- Y2IrPd3 (R-3m): DFT-LDA N(E) within ~0.2 eV of E_F 0.776 states/eV per atom
- La3Ni4Ga2 (C2/m): r²SCAN N(E) within ~0.2 eV of E_F 0.752 states/eV per atom
- Pd2S3 (R-3): r²SCAN N(E) within ~0.2 eV of E_F 0.371 states/eV per atom
- Pt2PbGe2 (P6_3/mmc): HSE N(E) within ~0.2 eV of E_F 0.296 states/eV per atom
- Ta2W3C2N3 (Amm2), -1.5% biaxial strain in the (010) plane: optB88-vdW N(E) within ~0.2 eV of E_F 0.193 states/eV per atom
- BaAu4Sb2 (R-3m), on the lattice of SrAu4Sb2: HSE N(E) within ~0.2 eV of E_F 0.178 states/eV per atom
- Ti2MoTe6 (P-6m2), at the lattice parameters of W2MoTe6: rev-vdW-DF2 N(E) within ~0.2 eV of E_F 0.527 states/eV per atom
- Pt2Ni3Sn4 (P3m1): r²SCAN-L N(E) within ~0.2 eV of E_F 0.470 states/eV per atom